First-principles data

Crystal & System & Theory & Remark & Average Ti polar off-centering along a [angstrom] & b component of the average Ti polar displacement [angstrom] & Average Ti polar off-centering along c [angstrom] \\
\hline
TiO2:Mg,W (rutile, 1 Mg_Ti + 1 W_Ti in 16 f.u.) & lowest arrangement found, stress-free, space group Fmm2, the ideal rutile cell's axes a ≤ b & PBEsol & not checked against measurements; functionals disagree on how polar it is; undoped rutile TiO2 comes out much too soft; includes local shifts around the defects & 0.000 & 0.000 & 0.015 \\